Calculated properties

compound, symmetry, system, functional, remark, result
elementary step CH3CH2CH3* → CH3CHCH3* + H* over the silicon-terminated (021) facet of C49-phase TiSi2 (axis convention a < c < b), -, -, RPBE//rev-vdW-DF2, -, "transition-state level on the energy profile, with the gas-phase reactant as zero 1.90 eV"
substitutional N on the Se site in freestanding 1T-PtSe2 monolayer, -, -, HSE06, "such sites, shapes and spins missed their lab check", "spin magnetic moment per supercell, charge state -1 0.0 μ_B; shortest N–Pt interatomic distance at charge -1 2.14 Å; Bader charge on N (q = -1) -0.75 e"
gas-phase reaction Cr(thd)3 → Cr(thd)2 + thd, -, "thd: 2,2,6,6-tetramethyl-3,5-heptanedionato", r2SCAN-D4//PBE0-D3(BJ), not checked against measurements, "bond dissociation enthalpy, ΔH_298 373.5 kJ mol⁻¹"
4H-SiC(0001) surface with one OH group bonded to each topmost Si, -, "RuO4 adsorbed, 0.98 nm² supercell", rev-vdW-DF2//r2SCAN+rVV10, not checked against measurements; an electron probably moves on adsorption; on the hexagonally stacked one of this polytype's two terraces, "molecular adsorption energy, E(surface + molecule) − E(surface) − E(molecule) -0.27 eV"
aqueous cleavage of the Hf-O bond of Hf(OH)3-OTi(OH)3 (a cluster model of doped or mixed HfO2) by H2O2 (keeping its O-O bond), -, "3 additional explicit waters, etchant concentration 1 mol/L, via initial coordination of the entering group to the metal", ωB97M-V/SMD//B3LYP-D4, "this method missed its lab check; includes the metal's uptake of water; the metal may hold too few waters; forms with a further bridge, which can be much lower, were left out", "G_rel of the product complex (25 °C, reference: infinitely separated reactants) -18.4 kJ mol⁻¹"
α-cristobalite SiO2(101) surface with a single-silanol density of 4.9 nm⁻², -, "reaction O-SiMe3* + MgCp2 → O-Mg(C5H5)* + Si(C5H5)Me3 (inhibitor's displacement; following O-H* + SiMe3(NMe2) → O-SiMe3* + HNMe2; the grafted Si is bonded to one O of the surface), 1.63 nm² surface cell", r2SCAN+rVV10, -, length of the newly formed Mg-O bond in the product 1.86 Å
Pca2₁ ZrO2 with Y on 3.12% and Nb on 3.12% of the cation sites, -, "unstressed, a single quasi-random Zr30YNbO64 supercell, uniform P reversal in which polar and spacer layers trade places", r2SCAN+rVV10, the band's highest image may be no saddle; another path to the same state is lower, volume per cation at the transition state 36.91 Å3; theoretical band gap Eg (at the transition state) 4.1 eV
HCOOH precursor or reactant on an unpassivated monoclinic HfO2(-111) surface, -, "adsorbed as the whole molecule, 0.76 per square nanometre", r2SCAN+rVV10, "at best metastable, as a reacted form is lower in r2SCAN+rVV10", minimum O-Hf distance between adsorbate O and surface Hf 2.11 Å; minimum C-O distance between adsorbate C and surface O 1.39 Å; largest C-O bond length change upon adsorption 0.192 Å; largest O-H bond length change upon adsorption -0.006 Å; largest C-H bond length change upon adsorption -0.003 Å
F-terminated wurtzite ZnO(10-10) with 11.9 F/nm², -, "ligand transfer F* + TiCl4 → Cl* + TiFCl3, which hands Cl to a top Zn atom (originally bonded to 4 F and 1 O; already with 1 Cl in place of as many F), 1.34 nm² surface cell", ωB97M-V//r2SCAN+rVV10, "not checked against measurements; the surface is metastable, as it has a lower form", "pre-reaction adsorption energy, negative for a bound state -0.69 eV; energy of the separated products relative to the separated reactants -0.68 eV; energy of the adsorbed products relative to the separated reactants, before desorption -1.52 eV; desorption energy of the volatile product 0.84 eV"
second intermediate in the NH3-assisted hydrolysis of the Si–N bond of Si(OH)3-NHSiH3 (silicon nitride cluster model) in aqueous solution, -, "3 further explicit waters, etchant at 1 mol/L, associative path; at this point: adduct", B3LYP-D4/C-PCM, -, Si-N bond distance (bond to the leaving group) 1.742 Å
H at the Σ3(111)[1-10] coherent twin boundary in fcc Cu, -, "interstitial, 6.02 solute atoms/nm²", LAK + Landauer transport, the same calculation in r2SCAN missed its lab check on pure metals' clean boundaries; the solute hardly binds there; the solute's site lies off the boundary plane; may not be converged, change in specific resistance relative to the clean grain boundary 0.0963 fΩ m²; area-specific resistance 0.122 fΩ m²; mean probability of electron backscattering at the interface 12.0 %; G/A (Landauer) 0.9817 ×10¹⁵ S/m²
Gd-substituted wurtzite AlN (16.7% cation-site substitution), -, "(0001) epitaxial film, biaxial strain of -3%, alloy modelled by one Al40Gd8N48 SQS, spatially uniform P reversal passing through hexagonal BN-like layers", LDA, not checked against measurements, "transition-state energy for polarization switching, relative to the initial polar state 568.7 meV per formula unit; energy of the switched state referenced to the as-built state, dopants staying on the same sites 9.0 meV per formula unit"
Al(C2H5)3 on Al/Ni-terminated NiAl(110) in the presence of preadsorbed CO (6.4 × 10¹⁴ cm⁻²), -, surface cell area 0.94 nm², RPBE//rev-vdW-DF2, the same calculation in rev-vdW-DF2 missed its lab check on clean surfaces, adsorption energy ΔE_ads (exothermic negative) 0.66 eV
gas-phase reaction SnCl3(SMe) → SnCl3 + SMe, -, -, CCSD(T)//PBE0-D3(BJ), not checked against measurements, "bond dissociation enthalpy, ΔH_298 270.2 kJ mol⁻¹"
a 4-atom Ta cluster on monolayer MoS2, -, lowest flat-lying form, r2SCAN+rVV10, -, "r_min(Ta-Ta) within the cluster 2.66 Å; minimum distance to surface S atoms 2.23 Å; sum of the Bader charges of the cluster atoms 3.38 e; Hirshfeld-partitioned net spin moment on the supported cluster 2.2 μ_B; metal–support adhesion energy of the whole cluster, with the free cluster held in its adsorbed shape (positive if bound) 8.30 eV"
cyclo[CH2CH2CHCHCH] adsorbed on Al/Co-terminated CoAl(110), -, -, rev-vdW-DF2, -, nearest surface Co distance from adsorbate C 2.02 Å; nearest surface Al distance from adsorbate C 2.38 Å; maximum C-C bond length within the adsorbate 1.56 Å
gas-phase reaction WF6 + SiH(OSiH3)3 → W(Si(OSiH3)3)F5 + HF, -, second reactant: a molecular model of a hydride; surface modeled: silica, transition-state theory with Eckart tunneling on PW6B95-D3(BJ)//ωB97X-D3(BJ), not checked against measurements, log10 of the high-pressure-limit rate constant (cm³ molecule⁻¹ s⁻¹) at 100 °C -43.0; log10 of the high-pressure-limit rate constant (cm³ molecule⁻¹ s⁻¹) at 200 °C -37.1; log10 of the high-pressure-limit rate constant (cm³ molecule⁻¹ s⁻¹) at 300 °C -33.1; log10 of the high-pressure-limit rate constant (cm³ molecule⁻¹ s⁻¹) at 400 °C -30.4
gaseous SiH2(C2H4)⁺, -, "doublet, cation of: (ethylene)dihydridosilicon", ωB97X-D3(BJ), -, ZPVE 1.889 eV
Pb2ZrTiO6 (PZT 50/50), No. 160, "Si(Zr) center, atoms exchanged with reservoirs of the pure elements", HSE06, a hybrid suits this metal reservoir poorly; not checked against measurements, defect formation energy E^f for a mid-gap Fermi level 2.49 eV; thermodynamically stable charge state at EF = E_VBM + Eg/2 0.00 e; formation energy E_f of the defect with charge 0 for a Fermi level at the top of the valence band 2.49 eV
monoclinic (P21/c) Hf0.5Zr0.5O2 with Fe on 6.25% of the cation sites and compensating vacancies on 1.56% of the O sites, -, "stress-free, one quasi-random Hf15Zr15Fe2O63 cell", r2SCAN+rVV10, -, "β 99.2 deg; unit-cell volume per cation site 34.48 Å3; total spin moment of the supercell, FM-initialized 10 μ_B"
clean W(110), -, "ordered monolayer of the sulfonic acid C6H6O3S (R-SO3H → RSO3* + ½ H2, R = phenyl), 4.72 molecules/nm², 2 per cell", rev-vdW-DF2, -, average number of bonds to the surface 3 per molecule; mean bonding distance between oxygen in the molecule and tungsten in the surface 2.23 Å
Ta in place of Ti at the head-to-tail 90° domain wall on (101) in tetragonal PbTiO3, -, "charge +1, defect at (0.5, 0.5, 0.5) of the non-polar parent's cell, one defect per 89 Å² of wall", r2SCAN on r2SCAN+rVV10 geometries, "not checked against measurements; the periodic cell distorts the wall's potential step; uncorrected for its images' field, which can attract the wall; a lower bound", "highest overall energy barrier for domain-wall motion past the defect in the easier direction 0.138 eV; overall barrier to wall passage through the defect, higher-barrier direction 0.174 eV"
the reaction Ta(N(CH3)2)5* → Ta(CH3NCH2)(N(CH3)2)4* + H* on N-terminated ε-TaN(10-11), -, -, harmonic transition-state theory on RPBE//rev-vdW-DF2, -, "log10 of the reverse rate constant in s⁻¹ at 300 °C, per site at unit coverages -3.1; log10 of the reaction probability per gas-surface collision at 300 °C -19.9"
Σ3 (111)[1-10] symmetric tilt grain boundary in rock-salt TiC, -, -, RPBE, not checked against measurements, σGB (grain boundary energy) 0.884 J/m2